Relaxed structures from a DFT study of the reaction H2O(g) + Cl* → OH* + HCl(g) (exchange with a surface group; the molecule's H atom bonds to the surface group's Cl atom, and the rest of the molecule stays on the surface) at a surface Al atom on otherwise clean AlN(10-10)

They can include metastable forms and reference structures, such as a clean host or a free molecule. Learned potentials proposed many of the starting structures, and made any amorphous part.

A slab (Al48H18N48O), relaxed in r2SCAN+rVV10 with the first 48 atoms held:
115
Lattice="12.4152 0 0 0 9.9456 0 0 0 22.5" pbc="T T F"
H 0 4.48 6
H 3.104 4.48 6
H 6.208 4.48 6
H 9.311 4.48 6
H 0 9.453 6
H 3.104 9.453 6
H 6.208 9.453 6
H 9.311 9.453 6
H 0 2.213 6.542
H 3.104 2.213 6.542
H 6.208 2.213 6.542
H 9.311 2.213 6.542
H 0 7.186 6.542
H 3.104 7.186 6.542
H 6.208 7.186 6.542
H 9.311 7.186 6.542
Al 0 0 7.501
Al 3.104 0 7.501
Al 6.208 0 7.501
Al 9.311 0 7.501
N 0 1.898 7.501
N 3.104 1.898 7.501
N 6.208 1.898 7.501
N 9.311 1.898 7.501
Al 0 4.973 7.501
Al 3.104 4.973 7.501
Al 6.208 4.973 7.501
Al 9.311 4.973 7.501
N 0 6.871 7.501
N 3.104 6.871 7.501
N 6.208 6.871 7.501
N 9.311 6.871 7.501
Al 1.552 2.486 8.397
Al 4.656 2.486 8.397
Al 7.76 2.486 8.397
Al 10.863 2.486 8.397
N 1.552 4.385 8.397
N 4.656 4.385 8.397
N 7.76 4.385 8.397
N 10.863 4.385 8.397
Al 1.552 7.459 8.397
Al 4.656 7.459 8.397
Al 7.76 7.459 8.397
Al 10.863 7.459 8.397
N 1.552 9.357 8.397
N 4.656 9.357 8.397
N 7.76 9.357 8.397
N 10.863 9.357 8.397
N 1.548 1.876 10.174
N 4.656 1.875 10.174
N 7.763 1.876 10.174
N 10.863 1.875 10.177
Al 1.555 4.945 10.198
Al 7.757 4.945 10.198
Al 10.863 4.94 10.2
Al 4.656 4.951 10.188
N 1.562 6.849 10.183
N 4.656 6.848 10.171
N 7.749 6.849 10.183
N 10.863 6.848 10.183
Al 1.551 9.905 10.194
Al 4.656 9.906 10.194
Al 7.76 9.905 10.194
Al 10.863 9.906 10.197
Al 3.1 2.474 11.031
Al 6.211 2.474 11.031
Al 9.314 2.482 11.043
Al 12.413 2.482 11.042
N 0.004 4.367 11.094
N 3.119 4.361 11.103
N 6.192 4.361 11.103
N 9.307 4.367 11.094
Al 0.007 7.451 11.052
Al 3.125 7.459 11.077
Al 6.186 7.459 11.077
Al 9.304 7.451 11.052
N -0.001 9.337 11.085
N 3.102 9.343 11.075
N 6.209 9.343 11.075
N 9.312 9.337 11.085
N 9.314 1.85 12.874
N 12.412 1.849 12.874
N 3.088 1.853 12.856
N 6.224 1.853 12.856
Al 3.061 4.967 12.927
Al 6.25 4.967 12.926
N 0.006 6.825 12.894
N 3.13 6.841 12.882
N 6.181 6.84 12.882
N 9.305 6.825 12.893
Al 3.109 9.877 12.94
Al 6.202 9.877 12.94
Al -0.001 4.928 12.97
Al 9.313 4.928 12.969
Al 0.002 9.891 12.956
Al 9.309 9.891 12.956
Al 4.656 2.451 13.522
Al 1.543 2.586 13.514
Al 7.768 2.587 13.513
Al 10.863 2.586 13.523
Al 1.576 7.562 13.534
Al 7.735 7.561 13.534
Al 10.863 7.567 13.529
N 1.559 4.334 13.736
N 7.752 4.335 13.736
N 10.863 4.334 13.734
N 1.554 9.316 13.72
N 7.758 9.316 13.72
N 10.863 9.317 13.725
N 4.656 9.374 13.719
N 4.656 4.275 13.765
Al 4.655 7.555 13.84
H 4.656 4.692 14.703
O 4.656 6.729 15.382
H 4.659 7.237 16.192

A slab (Al48ClH19N48O), relaxed in r2SCAN+rVV10 with the first 48 atoms held:
117
Lattice="12.4152 0 0 0 9.9456 0 0 0 22.5" pbc="T T F"
H 0 4.48 6
H 3.104 4.48 6
H 6.208 4.48 6
H 9.311 4.48 6
H 0 9.453 6
H 3.104 9.453 6
H 6.208 9.453 6
H 9.311 9.453 6
H 0 2.213 6.542
H 3.104 2.213 6.542
H 6.208 2.213 6.542
H 9.311 2.213 6.542
H 0 7.186 6.542
H 3.104 7.186 6.542
H 6.208 7.186 6.542
H 9.311 7.186 6.542
Al 0 0 7.501
Al 3.104 0 7.501
Al 6.208 0 7.501
Al 9.311 0 7.501
N 0 1.898 7.501
N 3.104 1.898 7.501
N 6.208 1.898 7.501
N 9.311 1.898 7.501
Al 0 4.973 7.501
Al 3.104 4.973 7.501
Al 6.208 4.973 7.501
Al 9.311 4.973 7.501
N 0 6.871 7.501
N 3.104 6.871 7.501
N 6.208 6.871 7.501
N 9.311 6.871 7.501
Al 1.552 2.486 8.397
Al 4.656 2.486 8.397
Al 7.76 2.486 8.397
Al 10.863 2.486 8.397
N 1.552 4.385 8.397
N 4.656 4.385 8.397
N 7.76 4.385 8.397
N 10.863 4.385 8.397
Al 1.552 7.459 8.397
Al 4.656 7.459 8.397
Al 7.76 7.459 8.397
Al 10.863 7.459 8.397
N 1.552 9.357 8.397
N 4.656 9.357 8.397
N 7.76 9.357 8.397
N 10.863 9.357 8.397
N 1.559 1.882 10.176
N 4.644 1.876 10.178
N 7.756 1.882 10.184
N 10.872 1.879 10.184
Al 1.552 4.927 10.192
Al 4.656 4.937 10.183
Al 7.761 4.929 10.194
Al 10.862 4.93 10.198
N 1.554 6.843 10.175
N 7.759 6.844 10.177
N 10.859 6.847 10.175
N 4.658 6.851 10.175
Al 1.549 9.931 10.186
Al 4.653 9.922 10.195
Al 7.762 9.92 10.197
Al 10.866 9.919 10.197
Al 12.411 7.446 11.033
Al 3.104 7.457 11.025
Al 6.214 7.464 11.034
Al 9.31 7.456 11.045
Al 0.021 2.486 11.08
Al 3.099 2.473 11.105
Al 6.189 2.466 11.07
Al 9.315 2.477 11.063
N 0.002 4.372 11.08
N 3.119 4.365 11.077
N 6.195 4.362 11.085
N 9.308 4.364 11.089
N 0.015 9.332 11.098
N 3.084 9.34 11.096
N 6.206 9.343 11.083
N 9.315 9.342 11.091
Al 3.137 0.019 12.917
N 0.02 1.868 12.876
N 3.096 1.893 12.907
N 6.195 1.873 12.879
N 9.314 1.857 12.908
Al 3.056 4.901 12.89
Al 6.252 4.921 12.9
N 3.12 6.817 12.857
N 6.208 6.816 12.873
N 9.305 6.819 12.876
N 12.403 6.823 12.86
Al 12.37 9.94 12.922
Al 0.007 4.9 12.951
Al 9.315 4.913 12.962
Al 6.216 9.924 12.958
Al 9.311 9.903 12.97
Al 1.552 7.436 13.524
Al 4.663 7.594 13.469
Al 7.759 7.563 13.524
Al 10.855 7.554 13.517
Al 7.745 2.581 13.556
Al 10.889 2.584 13.554
N 4.657 4.343 13.71
N 7.754 4.342 13.73
N 10.866 4.342 13.723
N 1.56 4.391 13.727
N 4.647 9.324 13.689
N 7.757 9.309 13.721
N 10.87 9.302 13.727
Al 4.652 2.436 13.799
Al 1.541 2.564 13.85
N 1.553 9.253 13.753
H 4.655 4.602 14.698
H 1.536 9.703 14.679
O 1.351 1.718 15.362
Cl 4.815 2.075 15.917
H 1.919 1.934 16.104

A slab (Al48ClH19N48O), relaxed in r2SCAN+rVV10 with the first 48 atoms held:
117
Lattice="12.4152 0 0 0 9.9456 0 0 0 22.5" pbc="T T F"
H 0 4.48 6
H 3.104 4.48 6
H 6.208 4.48 6
H 9.311 4.48 6
H 0 9.453 6
H 3.104 9.453 6
H 6.208 9.453 6
H 9.311 9.453 6
H 0 2.213 6.542
H 3.104 2.213 6.542
H 6.208 2.213 6.542
H 9.311 2.213 6.542
H 0 7.186 6.542
H 3.104 7.186 6.542
H 6.208 7.186 6.542
H 9.311 7.186 6.542
Al 0 0 7.501
Al 3.104 0 7.501
Al 6.208 0 7.501
Al 9.311 0 7.501
N 0 1.898 7.501
N 3.104 1.898 7.501
N 6.208 1.898 7.501
N 9.311 1.898 7.501
Al 0 4.973 7.501
Al 3.104 4.973 7.501
Al 6.208 4.973 7.501
Al 9.311 4.973 7.501
N 0 6.871 7.501
N 3.104 6.871 7.501
N 6.208 6.871 7.501
N 9.311 6.871 7.501
Al 1.552 2.486 8.397
Al 4.656 2.486 8.397
Al 7.76 2.486 8.397
Al 10.863 2.486 8.397
N 1.552 4.385 8.397
N 4.656 4.385 8.397
N 7.76 4.385 8.397
N 10.863 4.385 8.397
Al 1.552 7.459 8.397
Al 4.656 7.459 8.397
Al 7.76 7.459 8.397
Al 10.863 7.459 8.397
N 1.552 9.357 8.397
N 4.656 9.357 8.397
N 7.76 9.357 8.397
N 10.863 9.357 8.397
N 1.559 1.877 10.182
N 4.655 1.875 10.169
N 7.752 1.877 10.182
N 10.863 1.876 10.183
Al 1.553 4.94 10.194
Al 4.656 4.946 10.183
Al 7.759 4.94 10.194
Al 10.863 4.937 10.199
N 4.656 6.848 10.166
N 10.863 6.849 10.182
N 1.559 6.851 10.18
N 7.753 6.85 10.179
Al 1.552 9.912 10.194
Al 4.656 9.92 10.183
Al 7.759 9.912 10.194
Al 10.863 9.91 10.201
Al 0.005 2.48 11.053
Al 3.12 2.477 11.063
Al 6.192 2.477 11.063
Al 9.306 2.48 11.053
N 0.004 4.366 11.089
N 3.117 4.365 11.085
N 6.195 4.364 11.084
N 9.308 4.366 11.089
Al 0.004 7.453 11.051
Al 3.121 7.451 11.061
Al 6.191 7.45 11.06
Al 9.305 7.452 11.052
N 0.004 9.339 11.091
N 3.117 9.34 11.086
N 6.195 9.34 11.085
N 9.307 9.339 11.091
N 0.008 1.851 12.892
N 3.125 1.865 12.876
N 6.186 1.864 12.876
N 9.304 1.85 12.892
Al 3.063 4.954 12.901
Al 6.25 4.953 12.9
N 0.005 6.825 12.888
N 3.123 6.84 12.863
N 6.19 6.838 12.857
N 9.304 6.825 12.891
Al 3.065 9.917 12.904
Al 6.246 9.916 12.903
Al 0.001 4.922 12.964
Al 9.31 4.922 12.964
Al 0.002 9.894 12.967
Al 9.309 9.893 12.967
Al 1.571 2.586 13.537
Al 7.741 2.584 13.537
Al 10.863 2.586 13.532
Al 1.572 7.554 13.525
Al 7.736 7.552 13.533
Al 10.862 7.56 13.531
N 1.562 4.34 13.721
N 4.656 4.35 13.709
N 7.749 4.338 13.719
N 10.863 4.337 13.727
N 1.563 9.309 13.726
N 4.655 9.305 13.711
N 7.748 9.309 13.724
N 10.863 9.31 13.729
Al 4.656 2.481 13.774
Al 4.661 7.424 13.795
H 4.66 4.708 14.67
H 4.66 9.649 14.675
O 4.714 6.796 15.403
Cl 4.652 1.906 15.856
H 4.578 7.285 16.212

A slab (Al48H18N48O), relaxed in r2SCAN+rVV10 with the first 48 atoms held:
115
Lattice="12.4152 0 0 0 9.9456 0 0 0 22.5" pbc="T T F"
H 0 4.48 6
H 3.104 4.48 6
H 6.208 4.48 6
H 9.311 4.48 6
H 0 9.453 6
H 3.104 9.453 6
H 6.208 9.453 6
H 9.311 9.453 6
H 0 2.213 6.542
H 3.104 2.213 6.542
H 6.208 2.213 6.542
H 9.311 2.213 6.542
H 0 7.186 6.542
H 3.104 7.186 6.542
H 6.208 7.186 6.542
H 9.311 7.186 6.542
Al 0 0 7.501
Al 3.104 0 7.501
Al 6.208 0 7.501
Al 9.311 0 7.501
N 0 1.898 7.501
N 3.104 1.898 7.501
N 6.208 1.898 7.501
N 9.311 1.898 7.501
Al 0 4.973 7.501
Al 3.104 4.973 7.501
Al 6.208 4.973 7.501
Al 9.311 4.973 7.501
N 0 6.871 7.501
N 3.104 6.871 7.501
N 6.208 6.871 7.501
N 9.311 6.871 7.501
Al 1.552 2.486 8.397
Al 4.656 2.486 8.397
Al 7.76 2.486 8.397
Al 10.863 2.486 8.397
N 1.552 4.385 8.397
N 4.656 4.385 8.397
N 7.76 4.385 8.397
N 10.863 4.385 8.397
Al 1.552 7.459 8.397
Al 4.656 7.459 8.397
Al 7.76 7.459 8.397
Al 10.863 7.459 8.397
N 1.552 9.357 8.397
N 4.656 9.357 8.397
N 7.76 9.357 8.397
N 10.863 9.357 8.397
N 1.557 1.882 10.179
N 4.656 1.874 10.168
N 7.755 1.882 10.179
N 10.863 1.878 10.183
Al 1.552 4.932 10.196
Al 4.656 4.941 10.186
Al 7.759 4.932 10.196
Al 10.863 4.935 10.2
N 1.552 6.843 10.179
N 4.656 6.849 10.178
N 7.759 6.843 10.179
N 10.863 6.847 10.18
Al 1.551 9.918 10.195
Al 4.656 9.915 10.193
Al 7.76 9.918 10.195
Al 10.863 9.913 10.198
Al 0 7.455 11.047
Al 3.101 7.461 11.038
Al 6.21 7.461 11.038
Al 9.312 7.455 11.048
Al 0.005 2.48 11.054
Al 3.12 2.469 11.067
Al 6.191 2.469 11.067
Al 9.306 2.479 11.054
N 0.003 4.366 11.093
N 3.118 4.365 11.091
N 6.193 4.364 11.091
N 9.308 4.366 11.093
N 0.001 9.34 11.087
N 3.103 9.339 11.082
N 6.208 9.339 11.082
N 9.31 9.34 11.087
N 0.005 1.856 12.892
N 3.116 1.872 12.865
N 6.195 1.872 12.865
N 9.306 1.857 12.892
Al 3.067 4.92 12.912
Al 6.244 4.92 12.912
N 0.003 6.822 12.883
N 3.109 6.817 12.881
N 6.202 6.817 12.881
N 9.308 6.822 12.883
Al 3.098 9.926 12.947
Al 6.214 9.925 12.948
Al 0.001 4.92 12.967
Al 9.31 4.92 12.967
Al 0 9.901 12.961
Al 9.311 9.901 12.961
Al 1.573 2.579 13.541
Al 7.738 2.58 13.541
Al 10.863 2.591 13.533
Al 1.554 7.57 13.523
Al 4.656 7.601 13.483
Al 7.757 7.569 13.523
Al 10.863 7.563 13.526
N 1.559 4.338 13.735
N 4.656 4.329 13.732
N 7.753 4.339 13.735
N 10.863 4.341 13.732
N 1.556 9.316 13.72
N 4.656 9.336 13.707
N 7.755 9.316 13.72
N 10.863 9.312 13.724
Al 4.655 2.418 13.817
H 4.656 4.571 14.725
O 4.655 2.08 15.504
H 4.654 1.153 15.752
